First-principles data

| Compound | Space group | System | Functional | Remark | Result | measured |
|---|---|---|---|---|---|---|
| amorphous InGaZnO_x (In/Ga/Zn molar ratio 2/1/2) | - | O atom (neighbours Zn at 1.96 Å (which has 4 O), In at 2.08 Å (5 O), In at 2.09 Å (6 O); 3.01 Å from the defect) at an O vacancy (charge 0; the missing O was bonded to 1 In and 2 Ga; nearest metals Ga at 1.6 Å, Ga at 1.6 Å, In at 2.7 Å, Ga at 3.2 Å and Zn at 3.3 Å) | r2SCAN with half a core hole | such values missed their lab check; a learned potential made the glass | shift of the onset of the O K-edge absorption (relative to the same atom without the defect) -0.18 eV; shift of the centroid of the O K-edge absorption (relative to the same atom without the defect) 0.17 eV | - |
| MoH2Cp2 adsorbed on Mo(110) | - | - | detailed balance with unit sticking on rev-vdW-DF2 | this method missed its lab check on binding energies; some starts fell apart, so it may be short-lived | log10 of the desorption rate constant in s⁻¹ (200 °C) -14.1; log10 of the desorption rate constant in s⁻¹ (300 °C) -8.5; log10 of the desorption rate constant in s⁻¹ (400 °C) -4.6 | - |
| amorphous In-Ga-Zn oxide (In:Ga:Zn = 1:1:2) | - | O atom (neighbours Ga at 1.88 Å (which has 4 O), In at 2.09 Å (6 O), In at 2.16 Å (5 O); 2.43 Å from the defect) at interstitial H (charge -1; as H on metal; nearest metals Ga at 1.6 Å, Ga at 2.4 Å, In at 2.4 Å, Zn at 2.5 Å and Zn at 3.2 Å) | r2SCAN meta-GGA | not checked against measurements; a learned potential made the glass; usually not the lowest form at this charge; without the cell's charged background, about 0.2 eV higher per unit of positive charge; with the core hole its sign may differ | initial-state O 1s binding-energy shift (relative to its element's mean in the defect-free film) -0.66 eV; initial-state O 1s binding-energy shift (relative to the same atom without the defect) -0.60 eV | - |
| XeF2 adsorbed on bare amorphous InGaZnO4 | - | coverage 0.86 per nm², reacted: split into Xe (on Zn) and 2 × F (on Ga), 2 Xe-F bonds opened | r2SCAN+rVV10 | not checked against measurements; one small patch, and a learned potential made the glass; other products may be lower | reactive adsorption energy from the gas (negative if exothermic) -2.98 eV | - |
| Ti-site Mo in amorphous Ti₄₂C₁₇N₄₁ | - | unweighted average over sites | RPBE on r2SCAN geometries | not checked against measurements; a learned potential made the glass | substitution energy (against bulk Mo and bulk Ti) 2.12 eV | - |
| Zr₂NiP | P2₁/m, No. 11 | r2SCAN-relaxed structure, b < a < c | HSE06 + Boltzmann transport with a constant mean free path | the same calculation in r2SCAN missed its lab check; so anisotropic that a polycrystal's value can lie far from the mean | ordinary weak-field Hall coefficient at 295 K (negative if electron-like) (averaged over directions) 0.479 ×10⁻¹⁰ m³/C | - |
| single gas-phase pair of neutral C and Ir atoms | - | lowest electronic state found, interaction energy divided by the bare nuclear Coulomb repulsion | scalar-relativistic r2SCAN | not checked against measurements; lacks spin-orbit coupling, which matters here | screening function (1.4 Å apart) -0.000966 | - |
| H adsorbed on clean AlN(10-10), coverage 13.0 nm⁻² | - | periodic surface cell, 0.93 nm² in area | r2SCAN+rVV10 | - | mean Bader charge before the modification (surface N bonded to 1 H of the added atoms) -2.42 e; mean Bader charge after the modification (surface N bonded to 1 H of the added atoms) -2.08 e; mean length of the intact back bonds to Al before the modification (surface N bonded to 1 H of the added atoms) 1.804 Å; mean length of the intact back bonds to Al after the modification (surface N bonded to 1 H of the added atoms) 1.892 Å | - |
| formation of the BCl(OSiH₃)⁺/Cl⁻ ion pair in electron collisions with free BCl₂(OSiH₃) molecules | - | - | B2GP-PLYP-D3(BJ)//ωB97X-D3(BJ) | not checked against measurements | thermochemical threshold energy at 0 K 7.88 eV | - |
| amorphous TiO2 with 4.1 OH per nm² | - | reaction O-H* + Hf(NO3)4 → O-Hf(NO3)3* + HNO3, 1.46 nm² cell | r2SCAN+rVV10 | one patch of a glass that a learned potential made | length of the new Hf-O bond in the product 1.89 Å | - |
| the aqueous cleavage of the Mo-O bond of MoO2(OH)-OMoO2OH (a cluster model of MoO3) by acid hydrolysis with H3O⁺ | - | 3 further explicit waters, etchant at 1 mol/L, hydrolysis | r2SCAN-D4/SMD//B3LYP-D4 | this method missed its lab check; rough, as its top isn't a saddle; probably too high, as the hydronium must stay beside the bond; the metal has fewer neighbors than in many solids, so may react far more easily than its film; the metal may hold too few waters; ωB97M-V's barriers on metals are below measured ones; forms with a further bridge, which can be much lower, were left out | Gibbs energy barrier at 25 °C (largest rise from the reactants or any minimum reached first) 47.7 kJ/mol; log10 of the Eyring rate per bond in s⁻¹ (25 °C, 1 mol/L of etchant) 4.4 | - |
| β-gallium(III) oxide | - | F–vacancy defect pair (F_O–V_Ga), charge -1, spin 1/2, on the Ga site with 4 O at a mean 1.84 Å and the O site with 3 Ga at a mean 1.91 Å, about Cs symmetry, nucleus: F with 2 Ga at 1.95 to 1.96 Å, part of the defect, 6.31 Å from the atom with the most spin | HSE06 hybrid DFT | - | net spin on the atom (in its Voronoi cell) 0.000 electrons | - |
| gas-phase reaction ZnH(NiPr2) → ZnH2 + iPrN=CMe2 | - | - | ωB97M(2)//PBE0-D3(BJ) | not checked against measurements | reaction enthalpy at 298 K 102.3 kJ/mol | - |
| Zn(dmap) adsorbed on Ni(111) | - | dmap: 1-dimethylamino-2-propoxide | RPBE//rev-vdW-DF2 | the same calculation in rev-vdW-DF2 missed its lab check | formation energy (against Zn(s), CH4(g), H2O(g), NH3(g) and H2(g)) 5.41 eV | - |
| asymmetric 45.0° grain boundary (4 -4 1)/(-1 -14 10) (Σ99) in fcc Rh | - | - | DFT (PBEsol) | not checked against measurements | grain boundary energy 1.84 J/m² | - |
| Al₂O₃ (amorphous, 7.2 surface OH per nm²) | - | C atom (bonded to H and 2 C) of intact adsorbed acetylacetone (enol), surface coverage 0.90 nm⁻² | HSE06 ΔSCF on r2SCAN+rVV10 geometries | not checked against measurements; one small patch, and a learned potential made the glass; the surface is metastable, as it has a lower form | core-level C 1s binding-energy shift (relative to C bonded to H and 2 C in gaseous Hacac) 0.33 eV | - |
| XeF2 adsorbed on 4H-SiC(0001), with one OH on each top Si atom | - | coverage 1.02 per nm², intact | ωB97M-V//r2SCAN+rVV10 | not checked against measurements; an idealized termination | adsorption energy (negative if bound) -0.35 eV | - |
| W-site Ir in amorphous W₃₆Si₁₄N₅₀ | - | unweighted average over sites | PBEsol on r2SCAN geometries | not checked against measurements; a learned potential made the glass; some hops don't start from their lowest state; only 2 sites gave a value; sites were chosen for an easy hop of the host's atom | binding energy to a neighbouring W vacancy (positive if they attract) -0.14 eV | - |
| A15 Mo₃Ge | Pm-3n, No. 223 | - | r2SCAN+SOC | not checked against measurements | ballistic conductance per area (across the (001) plane) 0.814 ×10¹⁵ S/m²; ballistic conductance per area (across the (110) plane) 0.771 ×10¹⁵ S/m²; ballistic conductance per area (across the (111) plane) 0.770 ×10¹⁵ S/m²; ballistic conductance per area (mean over all planes) 0.785 ×10¹⁵ S/m² | - |
| hydroxylated α-cristobalite SiO₂(101) with 4.9 single silanols per nm² | - | reaction O-SiH3* + N2O → O-SiH2(OH)* + N2 (oxidant's insertion; following O-H* + SiH3(NiPr2) → O-SiH3* + HNiPr2; the grafted Si is bonded to one O of the surface), slab model with a 1.63 nm² lateral cell | r2SCAN+rVV10 | - | Si-O distance at the transition state (a bond that the reaction forms) 2.71 Å; H-O distance at the transition state (a bond that the reaction forms) 1.37 Å; Si-H distance at the transition state (a bond that the reaction breaks) 1.57 Å; O-N distance at the transition state (a bond that the reaction breaks) 1.56 Å; lower bound on the transition state's imaginary frequency 962 cm-1 | - |
| diamond cubic silicon | - | substitutional Be impurity, minimum-energy configuration at every charge state | DD-r2SCAN | the spin is unsure | transition level above valence band (0/-1) 0.13 eV; pressure coefficient of the transition level's height above the valence band (0/-1) -4 meV/GPa; pressure coefficient of the transition level's depth below the conduction band (0/-1) -13 meV/GPa | Si (Fd-3m): defect level above the valence band 0.42 eV (for Be, acceptor) |
| copper self-diffusion along the Σ9 (221) symmetric grain boundary ([1-10] tilt axis) in fcc copper | - | - | DFT (PBEsol) | the same calculation in r2SCAN missed its lab check | activation energy including any defect formation (along [1-10]) 0.95 eV; activation energy including any defect formation (along [11-4]) 0.95 eV; activation energy in the easiest direction minus the bulk's -1.12 eV | - |
| CH₃N(CH)CH₃ on the Al-terminated (110) surface of Al₃Ti | - | - | rev-vdW-DF2 | - | shortest bond from adsorbate C to surface Al 1.95 Å; shortest bond from adsorbate C to surface Ti 2.48 Å; shortest bond from adsorbate N to surface Al 1.97 Å; longest C-N bond length within the adsorbate 1.51 Å | - |
| gas-phase formation of Ta(SiH₃)(CH₃)₂Cl₂ and CH₄ from Ta(CH₃)₃Cl₂ and SiH₄ by silylation | - | - | PW6B95-D3(BJ)//ωB97X-D3(BJ) | not checked against measurements | activation enthalpy at 298 K (from separated reactants, singlet path) 110.9 kJ/mol | - |
| amorphous HfO2 with 6.7 OH per nm² | - | reaction [CH3O3S]* + HfCp(NMe2)3 → NMe2* + [CH3O3S]Hf(C5H5)(NMe2)2* (HfCp(NMe2)3 = (cyclopentadienyl)tris(dimethylamido)hafnium) at a full inhibitor layer of methanesulfonic acid (bound by MeSO3H + OH* → CH3SO3* + H2O; 4.2 per nm²), 1.19 nm² cell | optB88-vdW//r2SCAN+rVV10 | not checked against measurements; from a constrained structure, not a true saddle; one patch of a glass that a learned potential made | transition-state energy (relative to the separated reactants) 0.91 eV; activation barrier (from the adsorbed state) 1.90 eV | - |
| solid Ga(NMe3)H3 | - | molecular crystal, space group R3 | PBE0-D4//rev-vdW-DF2 | the same calculation in rev-vdW-DF2 missed its lab check on differences between like compounds | static sublimation energy (no vibrations) 67.6 kJ/mol; sublimation enthalpy at 298 K 62.7 kJ/mol; D4 dispersion part of the static sublimation energy 53.7 kJ/mol | - |
| wurtzite AlN with 4.17% B on the cation sublattice | - | fully relaxed, single Al₄₆B₂N₄₈ SQS, single domain | r2SCAN+rVV10 | - | clamped-ion piezoelectric constant e33 -0.44 C/m²; internal-strain part of the piezoelectric constant e33 1.91 C/m²; clamped-ion elastic constant C33 485 GPa | - |
| TaCl₃(OSiH₃) + Cl⁺ dissociation channel of isolated TaCl₄(OSiH₃)⁺ | - | - | ωB97M-V//ωB97X-D3(BJ) | not checked against measurements | dissociation energy at 0 K 6.91 eV | - |
| amorphous SiO₂ network averaging 1/6 OH group per Si atom (model stoichiometry Si₃₆O₇₅H₆) | - | one triplet O2 molecule, bottleneck geometry for a single cell: centre to nearest atom of the empty glass 0.63 Å, shortest guest–glass separation O···H 1.97 Å | r2SCAN+rVV10 | not checked against measurements; the glass is a bond-switching model; the search can miss sites where the gas takes an electron or reacts | barrier to permeation (highest point of the easiest path through the glass, relative to the free gas) 0.68 eV; barrier to diffusion (highest point of the easiest path through the glass, relative to the lowest site) 1.00 eV; zero-point correction to the barrier to permeation 0.03 eV | - |
| aqueous cleavage of the Si-N bond of Si(OH)2-NH in the ring Si(OH)2NH(SiH2NH) (a cluster model of silicon nitride) by water | - | 3 additional explicit water molecules, pure water, associative mechanism | ωB97M-V/C-PCM//B3LYP-D4 | this method missed its lab check; the change with temperature is unreliable; ωB97M-V's Si-N barriers are far below those from measured etch rates | log10 of the Eyring rate per bond in s⁻¹ (80 °C, in pure water) 4.6; log10 of the Eyring rate per bond in s⁻¹ (160 °C, in pure water) 4.4 | - |
| t-phase ZrO₂ (space group P42/nmc) with 6.25 cation% Ti | - | polar-phase (111) in-plane lattice, ε∥ = +2%, this phase in its lowest-energy epitaxial orientation, single quasirandom Zr₃₀Ti₂O₆₄ supercell | HSE06 on r2SCAN+rVV10 geometries | not checked against measurements | highest filled level relative to the polar Pca21 film's (aligned at the anions) -0.14 eV; lowest empty level relative to the polar Pca21 film's (aligned at the anions) 0.28 eV | - |
| β-Si₃N₄(0001) functionalized with NH₂ at 6.0/nm² and NH at 6.0/nm² | - | band of the rock of CH3 bonded to Si (the highest in wavenumber of 3 such; 2 modes per cell) at the reacting site after the step N-H* + SiMe2(NMe2)2 → N-SiMe2(NMe2)* + HNMe2, computational cell 1.5 nm² in area | DFT (PBEsol) | not checked against measurements; the product may have lower forms | infrared intensity (per cell, field normal to the surface) 10 km/mol | - |